According to r²SCAN+rVV10 with HSE06 band edges, an I-42d MgGeAs2(100)/I-42d CdGeAs2(100) heterostructure, fit 2 (remark: not checked against measurements) has a valence band discontinuity ΔEv (positive if higher in MgGeAs2) of -0.43 eV and a conduction band discontinuity ΔEc (positive if higher in MgGeAs2) of 0.63 eV.
At the r²SCAN level, PdSn3 on 3C-SiC(001) shows an interfacial energy γ of 1.26 J/m2.
At the r²SCAN+rVV10 level, SnO2(110) with a Cu3Au(111) overlayer (remark: this method failed a lab check: a work of adhesion's change between two substrates) shows a reversible work per unit area to separate the interface into two free surfaces of 1.47 J/m2, a work of adhesion Wad (at most 2γ_metal) of 1.47 J/m2 and a contact angle of 96 deg.
At the r²SCAN+rVV10 level, P4/nmm LaOF(101) covered by I4/mmm NbGa3(101) shows a minimum distance across the interface d_min of 1.96 Å and a dipole-induced potential shift at the interface of 1.55 eV.